Calculated properties

We ran r2SCAN+rVV10 on a single Ag atom adsorbed on Ir(111) and found that its distance to the closest Ir atom at the transition state for the easiest surface hop is 2.66 Å, its adatom z coordinate at the saddle point of the easiest hop, with the clean surface's topmost atom at z = 0 is 2.26 Å, its Bader partial charge at the lowest-barrier hop's transition state is 0.26 e and its absolute value of the Hirshfeld-projected spin moment on the adatom, easiest-hop TS is 0.00 μ_B. We ran GGA-PBEsol on a single Rh adatom on one layer of pseudomorphic Ir on Rh(111) (remark: the added element's arrangement is assumed) and found that its adatom–Ir bond length (shortest) at the most stable site is 2.48 Å, its z_ad − z_top(clean) at the lowest-energy site is 1.97 Å, its Bader charge at the most stable site is 0.10 e, its magnitude of the adatom's Hirshfeld magnetic moment (spin only) at the lowest-energy site is 0.00 μ_B and its hcp-hollow energy minus fcc-hollow energy is 0.014 eV. We ran r2SCAN+rVV10 on a single Ru adatom on one pseudomorphic layer of Ir grown on Cu(111) (remark: functionals disagree on its spin; the added element's arrangement is assumed) and found that its distance to the closest Ir atom at the transition state for the easiest surface hop is 2.41 Å, its adatom z coordinate at the saddle point of the easiest hop, with the clean surface's topmost atom at z = 0 is 2.13 Å, its Bader partial charge at the lowest-barrier hop's transition state is 0.35 e and its absolute value of the Hirshfeld-projected spin moment on the adatom, easiest-hop TS is 1.80 μ_B.